* Sm-doped antipolar orthorhombic Pbca Hf0.5Zr0.5O2 with 6.25% Sm on the cation sites and 1.56% charge-compensating O vacancies on the O sites, stress-free, one quasi-random Hf15Zr15Sm2O63 cell: r²SCAN+rVV10 mean q_B(Sm) 2.19 e, mean q_B(Hf) 2.73 e, mean q_B(Zr) 2.68 e, mean q_B(O) -1.36 e
* Sm-doped antipolar orthorhombic Pbca ZrO2 with 12.5% Sm on the cation sites and 3.12% charge-compensating O vacancies on the O sites, stress-free, one quasi-random Zr28Sm4O62 cell: r²SCAN+rVV10 mean q_B(Sm) 2.21 e, mean q_B(Zr) 2.68 e, mean q_B(O) -1.35 e